{"compound": "cubic cadmium telluride", "system": "V_Te–Hᵢ center, charge state +1", "method": "DFT (r2SCAN)", "remark": "such values missed their lab check, which had only other elements", "initial-state EB(defective) − EB(pristine) for Cd 3d, averaged over 2 atoms 2.2 Å from the defect center [eV]": 0.37, "initial-state EB(defective) − EB(pristine) for Cd 3d, averaged over 2 atoms 3.9 Å from the defect center [eV]": 0.65, "initial-state EB(defective) − EB(pristine) for Te 3d, averaged over 3 atoms 4.2 Å from the defect center [eV]": 0.20, "initial-state Te 3d ΔBE referenced to the defect-free host (1 atom, distance to defect center 4.3 Å, algebraic minimum over 2 nonequivalent sites at that distance) [eV]": 0.20, "initial-state ΔEB(Te 3d) w.r.t. perfect crystal (avg. of 2 atoms at r = 4.3 Å from defect center, higher-valued of 2 site types at this r) [eV]": 0.30, "initial-state EB(defective) − EB(pristine) for Te 3d, averaged over 2 atoms 4.7 Å from the defect center [eV]": 0.35}